Computed values

palladium ditelluride (P-3m1)
functional: optB88-vdW
DOS within ~0.2 eV of EF: 0.534 states/eV per atom

HfVO4 (Cmmm), +1.6% uniaxial strain along [100]
functional: PBEsol
DOS within ~0.2 eV of EF: 0.609 states/eV per atom
spin polarization P close to the Fermi level: 100 %
maximum site-projected spin moment: 1.022 μB
strain energy: 2.945 meV atom⁻¹
tension-positive uniaxial stress: 5.307 GPa

Ge2SbGaTe5 (P3m1), -1% biaxial strain in the (0001) plane
functional: vdW-DF-C09
DOS within ~0.2 eV of EF: 0.289 states/eV per atom
strain energy: 1.457 meV atom⁻¹
avg. in-plane stress (+ = tension): -0.655 GPa

molybdenum monocarbide (F-43m)
functional: LDA+SOC
DOS within ~0.2 eV of EF: 0.577 states/eV per atom

stannite copper manganese tin selenide, +5.4% shear deformation between [001] and [100]
functional: PBEsol
DOS within ~0.2 eV of EF: 0.222 states/eV per atom
spin polarization P close to the Fermi level: 8.10 %
maximum site-projected spin moment: 4.004 μB
strain energy: 5.463 meV atom⁻¹
shear stress: 1.393 GPa

Ag2In (Cm), -1.2% biaxial strain in the (001) plane
functional: PBE
DOS within ~0.2 eV of EF: 0.273 states/eV per atom
strain energy: 1.844 meV atom⁻¹
avg. in-plane stress (+ = tension): -1.157 GPa

Ta3Zn (Pmm2), fixed Hf3Zn cell
functional: PBEsol
DOS within ~0.2 eV of EF: 0.856 states/eV per atom
⟨vF⟩: 3.037 10⁵ m/s

IrNi3Si4 (Pm), -1% biaxial strain in the (100) plane
functional: PBE
DOS within ~0.2 eV of EF: 0.278 states/eV per atom
avg. in-plane stress (+ = tension): -2.390 GPa

vanadium digermanide (P6_422), fixed VSi2 cell
functional: PBEsol
DOS within ~0.2 eV of EF: 0.585 states/eV per atom

In3GaP4 (Pmmm), under 3 GPa
functional: PBE
remark: doubtful
DOS within ~0.2 eV of EF: 0.369 states/eV per atom

WMo2Al (Ama2), uniaxial [001] strain of -1.2%
functional: PBEsol
DOS within ~0.2 eV of EF: 0.436 states/eV per atom
strain energy: 2.217 meV atom⁻¹
tension-positive uniaxial stress: -3.915 GPa

rutile vanadium dioxide (P4_2/mnm), under 5 GPa
functional: r2SCAN
DOS within ~0.2 eV of EF: 0.839 states/eV per atom

TaNbCo4 (F-43m), spins ferromagnetic
functional: SCAN
DOS within ~0.2 eV of EF: 0.763 states/eV per atom
spin polarization P close to the Fermi level: 23.08 %
maximum site-projected spin moment: 1.378 μB

MoCoNi2 (F-43m)
functional: PBEsol
DOS within ~0.2 eV of EF: 1.140 states/eV per atom
⟨vF⟩: 1.877 10⁵ m/s
spin polarization P close to the Fermi level: 14.86 %
maximum site-projected spin moment: 0.425 μB

WVS4 (P-6m2), +1% (0001) biaxial strain
functional: PBE+D3(BJ)
DOS within ~0.2 eV of EF: 0.299 states/eV per atom
spin polarization P close to the Fermi level: -45.30 %
maximum site-projected spin moment: 0.645 μB

Au5Sb (R32), biaxially strained by +1.6% in the (0001) plane, cell otherwise fixed
functional: WC
DOS within ~0.2 eV of EF: 0.270 states/eV per atom

CoNiI4 (C2/m), +1% (100) biaxial strain
functional: rev-vdW-DF2
DOS within ~0.2 eV of EF: 0.768 states/eV per atom
spin polarization P close to the Fermi level: 39.97 %
maximum site-projected spin moment: 1.108 μB
strain energy: 1.469 meV atom⁻¹
avg. in-plane stress (+ = tension): 0.898 GPa

Sr2Hg4CdIn (R-3m)
functional: LAK
DOS within ~0.2 eV of EF: 0.400 states/eV per atom

CaCu5-type YNi5
functional: LDA
DOS within ~0.2 eV of EF: 1.279 states/eV per atom
maximum site-projected spin moment: 0.000 μB

GeMoCSn (R3m), fixed GeVCSn cell
functional: r²SCAN+rVV10
DOS within ~0.2 eV of EF: 0.812 states/eV per atom
⟨vF⟩: 4.041 10⁵ m/s

HfZr3C4 (Pm-3m), -1.2% (110) biaxial strain
functional: RPBE
DOS within ~0.2 eV of EF: 0.140 states/eV per atom

Gd2TiAlO6 (Fm-3m)
functional: PBEsol
remark: doubtful
DOS within ~0.2 eV of EF: 0.752 states/eV per atom
spin polarization P close to the Fermi level: -95.32 %

Cd3Zn3As4 (P-42m)
functional: r2SCAN
remark: doubtful
DOS within ~0.2 eV of EF: 0.108 states/eV per atom

PdPtCo2O4 (C2/m), -1% (010) biaxial strain
functional: vdW-DF-cx
DOS within ~0.2 eV of EF: 0.166 states/eV per atom